Calculated properties

Q: What does revTPSS give for Hf3Zr3B3N2 [Cm] (remark: doubtful: it includes the strain energy of another functional's geometry)?
A: The ΔE_mix vs. C2/m Zr6B3N2 and C2/m Hf6B3N2 is 3.000 meV atom⁻¹.